formula, symmetry, case, functional, remark, result
gaseous ZnEtCl, -, name: chloro(ethyl)zinc, G0W0@ωB97X-D3(BJ)//ωB97X-D3(BJ), -, "binding energy of occupied level 1, counted from the highest, with levels of like energy grouped 10.3 eV"
bixbyite In2O3, Ia-3, "Mo on In's site next to interstitial F, charge 0, spin 1, on the In site with 6 O at a mean 2.19 Å, about C1 symmetry, nucleus: In with 6 O at 2.13 to 2.22 Å, 3.35 Å from the atom with the most spin", DD-PBE0 on HSE06 geometries, -, local spin population from Voronoi analysis 0.006 electrons
aluminium nitride, P6_3mc, "(10-10) cleavage through a layer of substitutional Zn on Al sites, wurtzite-type, Zn sheet concentration 1.62 nm⁻², i.e. 1 per 4 (1×1) cells of the plane, no net charge, original interplanar gap of 1.79 Å at the cut, each half ending in Al and N, Zn at the surface following cleavage and relaxation", r²SCAN, -, Zn Bader charge 1.08 e; closest Zn-N contact 1.927 Å; signed perpendicular distance Δz of Zn above the outermost atom of the host -0.11 Å; local magnetic moment on Zn 0.03 Bohr magnetons
alpha-Al2O3, R-3c, "C on O's site next to Y on Al's site, charge +1, spin 1/2, about C1 symmetry, nucleus: O with 1 C at 1.54 Å and 3 Al at 1.88 to 2.07 Å, 1.54 Å from the atom with the most spin", r2SCAN on HSE06 geometries, "a lower, rearranged state exists", ¹⁷O quadrupolar coupling constant CQ -8.51 MHz; local spin population from Voronoi analysis 0.039 electrons
gaseous HfCp(OMe)2, -, name: (cyclopentadienyl)dimethoxohafnium, binary-encounter-Bethe (BEB) theory on G0W0 levels//ωB97X-D3(BJ), not checked against measurements, σ_max (total electron-impact ionization) 27.4 Å²; peak position of the electron-impact ionization cross section 73 eV
amorphous In-Ga-Zn oxide (In:Ga:Zn = 1:4:1), -, "O atom (neighbours Ga at 1.93 Å (which has 4 O), Ga at 1.94 Å (4 O), In at 2.33 Å (5 O), In at 2.41 Å (5 O); 2.8 Å from the defect) at an O vacancy (charge +2; the missing O was bonded to 3 Ga; nearest metals Ga at 1.7 Å, Ga at 2.3 Å, Ga at 2.3 Å, Ga at 3.4 Å and Ga at 3.6 Å), 1 eV broadening, energy scale calibrated to ZnO's measured peak", r2SCAN with half a core hole, not checked against measurements; a learned potential made the glass, "σ_peak (O K-edge absorption, 1st of 3 peaks) 1.27 Mb; oxygen K-edge photoabsorption cross section at peak 2 of 3 0.81 Mb; O K-edge XAS peak height (absolute cross section, 3rd of 3 peaks) 0.45 Mb"
Mo(110)/w-Al0.67Sc0.33N(0001)/Mo(110) capacitor in short circuit, -, "8 cation planes thick, ordered alloy with zigzag chains of the rarer cation, bcc Mo strained to fit the film, single domain, with 1/3 O added for each outermost cation at its top interface, at the bottom electrode", PBEsol with a finer k-mesh on r2SCAN+rVV10 geometries, the same calculation in r2SCAN+rVV10 missed its lab check; an interface reacted; includes any change in the interface's bonding, n-type SBH difference between polarization states (away from minus toward the electrode) -0.38 eV
the third transition state in the aqueous cleavage of the Si-H bond of Si(SiH3)F2-H (a cluster model of silicon) by acid hydrolysis with H3O⁺, -, "3 further explicit waters, etchant at 1 mol/L, associative path; at this point: Si-H breaks and H transfer", B3LYP-D4/C-PCM, -, interatomic distance r(Si-H) for the bond to the departing group 1.695 Å; absolute value of the imaginary frequency 868 cm-1
interstitial O in a non-crystalline In-Ga-Zn mixed oxide (In:Ga:Zn = 3:1:1 by moles of metal), -, "at a site where it rests at charge 0 as a peroxide ion, with O bonded to Zn at 1.97 Å, Ga at 2.04 Å, and O bonded to In at 2.09 Å, In at 2.19 Å, Fermi level at the conduction band minimum, against ½O2", HISS, "a learned potential made the glass; not checked against measurements, and a related check on crystals missed; a single hole may be bound too weakly; one site in one model; includes a lasting rearrangement of the glass", E_f (q = -1) 0.39 eV
(0001) face of β-Si3N4 bearing 6.0 NH2 and 6.0 NH per 100 Å², -, "reaction Si-N-H* + Ti(NMe2)4 → Si-N-Ti(NMe2)3* + HNMe2 (next cycle's ligand exchange; following N-H* + SiCl4 → N-SiCl3* + HCl and then N-SiCl3* + NH3 → N-SiCl2(NH2)* + HCl and then N-SiCl2(NH2)* + NH3 → N-SiCl(NH2)2* + HCl and then N-SiCl(NH2)2* + NH3 → N-Si(NH2)3* + HCl; the grafted Si is bonded to one NH of the surface), 1.50 nm² supercell", rev-vdW-DF2//r2SCAN+rVV10, not checked against measurements; includes a rearrangement after desorption, ΔE for desorption of the volatile product -0.19 eV
initially clean Mo(110) surface with H at a coverage of 10.7 × 10¹⁴ cm⁻², -, "recoil ejection of Mo from the surface, out-of-plane outward kick to Mo, recoil energy 8.651 eV, surface bonds 10 Mo-Mo and 3 Mo-H, 1.06 Å below the highest atom, 0.84 nm² cell, T 0 K, one MD run", r2SCAN molecular dynamics, -, height of the Mo atom above its initial position at 134.95 fs 3.51 Å; height of the Mo atom above its initial position at 176.72 fs 4.01 Å; height of the Mo atom above its initial position at 229.45 fs 4.52 Å
Al(C2H5)2I* → Al(C2H5)I* + C2H5* on the Al/Cu-terminated θ-CuAl2(101) surface, -, -, optB88-vdW//rev-vdW-DF2, "the same calculation in rev-vdW-DF2 missed its lab check; a bond is so stretched that an adsorbate may be little more than its pieces; the barrier may be far too high, as the path may not begin at the reactant's lowest pose; no saddle was found on the path", ΔE_max of the proposed path vs. adsorbed reactant 0.50 eV
the aqueous equilibrium [Cr(C2H3N3)(H2O)5]³⁺ + C2H3N3 ⇌ [Cr(C2H3N3)2(H2O)4]³⁺ + H2O, -, "ligand, in any protonation state: 1,2,4-triazole", PBE0-D3(BJ)/SMD//B3LYP-D4 with no outer waters, the same calculation in ωB97M-V/SMD missed its lab check; the method's mean absolute error on like measurements is 10.0 log units, log₁₀ K_bind (25 °C) 4.4
bare m-ZrO2(001) surface, -, "ordered monolayer of the alcohol C4H10O (R-OH → RO* + H*, R = butyl, H* on a surface anion), 2-molecule cell, 2.48 molecules/nm²", BEEF-vdW on rev-vdW-DF2 geometries, this kind of calculation missed its lab check; such changes were mostly too negative; the surface may rebuild to a lower form, coating-induced vacuum level shift without band bending -0.95 eV
cubic diamond (carbon), -, "(Vac_C + Mg_C) complex, total magnetization (μB): 3 for q = -1, 2 for q = -2", HISS, the spin is unsure; such values missed their lab check, "vertical emission energy for radiative electron capture at charge state -1 2.31 eV; E_opt (vertical), electron photoionization to the conduction band from charge -2 2.71 eV; vertical emission energy for radiative hole capture at charge state -2 3.31 eV; E_abs for hole photoemission to the valence band from q = -1 (vertical) 3.71 eV"
Al(CH3)2–Cl bond-breaking step Al(CH3)2Cl* → Al(CH3)2* + Cl* on Al-terminated Al3Ta(110) with 8.6 CH3O nm⁻² preadsorbed, -, surface cell area 1.4 nm², harmonic transition-state theory on r2SCAN+rVV10//rev-vdW-DF2, "the same calculation in rev-vdW-DF2 missed its lab check on clean surfaces' barriers; an adsorbed state may be short-lived; the layer has a lower arrangement that the search missed; the saddle has no imaginary mode on a rigid slab; the surface itself rearranges; the layer rearranges into a higher form than its reference, and a lower one may exist; may be too fast, as any rise to the separated fragments isn't counted", log10(kf/s⁻¹) at 200 °C -12.7; log10(kf/s⁻¹) at 300 °C -8.9; log10(kf/s⁻¹) at 400 °C -6.2
the reaction MoCl5* → MoCl4* + Cl* on Si-terminated Mo3Si(110) precovered with 8.9 Si per nm², -, 1.35 nm² cell, RPBE//rev-vdW-DF2, it may split as it lands; further bonds break past the saddle, activation barrier relative to the adsorbed reactant 0.56 eV
the reaction CoH(PF3)4* → Co(PF3)4* + H* on Co/Si-terminated CoSi(100) precovered with 6.4 Cl per nm², -, 1.56 nm² cell, optB88-vdW//rev-vdW-DF2, the same calculation in rev-vdW-DF2 missed its lab check on clean surfaces' barriers; the clean surface's value is doubtful, "change in transition-state energy from the clean surface, with both energies relative to the gas 1.01 eV"
TiN, Fm-3m, "Be on N's site, rich limits set by the pure elements or spontaneous vacancies, ignoring other compounds", PBEsol on r2SCAN geometries, not checked against measurements, "solution energy of Be under Ti-rich conditions, relative to bulk Be 2.35 eV; solution energy of Be under N-rich conditions, relative to bulk Be 4.89 eV"
"near-interfacial V_O defect with one N atom added, a-Al2O3 on a-InGaZnO4", -, "depth in a-InGaZnO4 = 6.6 Å, relative to interface 2", HSE06, one site in one model; its depth differs with its charge, "net magnetic moment (spin only) in charge state +1 0.00 Bohr magnetons; shortest bond length of the N atom, to O, charge state +1 1.477 Å; Q(N) from IAO analysis, charge state +1 -0.74 e"
amorphous In-Ga-Zn-O (In:Ga:Zn = 3:2:1), -, "O atom (bonded to 1 In, 2 Ga and 1 Zn at 1.85 to 2.21 Å), non-defective cell, melt-quench realization 6", HSE06 on r2SCAN geometries, such values missed their lab check; a learned potential made the glass, NQCC C_Q for ¹⁷O 2.81 MHz
amorphous phase of SnO2, -, one H2 molecule, r2SCAN+rVV10, "not checked against measurements; a learned potential made the glass; for the intact gas, which may also react with the glass", "E_sol (most stable site, vs. free gas, < 0 if bound, median of 5 cells) 0.21 eV; E_sol + ΔZPE (lowest-energy site, free-gas reference, negative if bound, median of 5 cells) 0.37 eV"
single Pb atom adsorbed on clean InP(110), -, -, rev-vdW-DF2, the same calculation in r2SCAN+rVV10 missed its lab check on barriers, "Ed (hopping, easiest direction) 0.412 eV; activation energy for adatom hopping in the second easiest direction 0.969 eV"
"cleavage of the Si–C bond in Si(OSiH3)(OH)2-CH3, a molecular model of low-k organosilicate glass, by the NH2O⁻ ion in water", -, "3 additional explicit H₂O, etchant at 1 mol L⁻¹, associative reaction path", LC-ωPBE-D3(BJ)/SMD//B3LYP-D4, "this method missed its lab check; the change with temperature is unreliable; B3LYP-D4 and ωB97M-V disagree, so the saddle may be misplaced", "log10 k (Eyring, per bond, k in s⁻¹, 80 °C, 1 M etchant) -10.4"
"water-only wet etch step on an oxidized Ti nitride surface (cluster Ti(OH)3-NHTi(OH)3, Ti-N bond hydrolyzed)", -, "hydrolyzed in pure water, 3 more waters included explicitly", ωB97M-V/SMD//B3LYP-D4, "this method missed its lab check; the metal has fewer neighbors than in many solids, so may react far more easily than its film; the metal may hold too few waters; ωB97M-V's barriers on metals are below measured ones; forms with a further bridge, which can be much lower, were left out", maximum Gibbs energy rise from the reactants or any minimum to a later transition state at 25 °C 13.8 kJ mol⁻¹; log10 of the Eyring rate constant per bond (s⁻¹) in pure water at 25 °C 10.4
titanium, P6_3/mmc, "iridium diffusion by exchange with a vacancy, substitutional on the Ti site, paired with V_Ti", optB86b-vdW on r2SCAN geometries, the same calculation in r2SCAN missed its lab check on differences between solutes; a lower path may be missing, activation energy of diffusion with equilibrium vacancies 2.78 eV; activation energy of diffusion at a fixed vacancy concentration 0.60 eV
"Mn_5 on bare Si(100)-p(2×2) featuring buckled surface dimers, no passivation", -, "lowest-energy structure found, unreacted with the surface", r2SCAN+rVV10, this method missed its lab check; an atom lies within the surface; the flat form isn't level, energy released per atom on forming the adsorbed cluster from free gas-phase atoms (positive if exothermic) 3.24 eV
rebonded SB step model of otherwise clean Si(001)-(2 × 1), -, "reaction CH3* + H* → CH4(g) (recombinative desorption) at two neighbouring rebonded atoms at a step's foot (Ge-CH3 and Ge-H), 4.73 nm² surface cell", r2SCAN+rVV10, "a structure isn't fully relaxed; other bonds change too; the steps were kept buckled, though a level form with spins is lower in some methods", ZPE(separated products) − ZPE(initial state) 0.00 eV
zinc-blende GaP, F-43m, "Te on P's site next to a vacancy of P, charge +1, spin 1/2, about C1 symmetry, nucleus: Ga with 3 P at 2.37 to 2.38 Å, with the most spin", HSE06, this charge is never the stable one; the isotropic part lacks core polarization, principal value of A(⁶⁹Ga) closest to zero 1596 MHz; middle principal value of A(⁶⁹Ga) by magnitude 1599 MHz; principal value of A(⁶⁹Ga) with the greatest magnitude 1821 MHz
the reaction H2* → 2 H* on Ru(10-15) precovered with 1.8 dmpd per nm², -, "1.69 nm² cell, dmpd: 2,4-dimethylpentadienyl", rev-vdW-DF2, not checked against measurements; an adsorbed state may be short-lived; it may split as it lands, ΔEr (each adsorbed species calculated separately) -0.75 eV
C2H5_ad on the iridium (111) facet already bearing Cp ligands at a surface density of 1.9 nm⁻², -, surface cell area 1.61 nm², RPBE//rev-vdW-DF2, the same calculation in rev-vdW-DF2 missed its lab check on clean surfaces; the layer has a lower arrangement that the search missed, formation energy ΔEf with respect to gaseous CH4 and H2 1.68 eV
rhombohedral lanthanum aluminum oxide, -, "(N_O + N_O) complex, charge state +4, C1 symmetry", RPBE at r2SCAN's lattice, the structure may be metastable in r2SCAN, bond length r(N–N) in the defect center 1.133 Å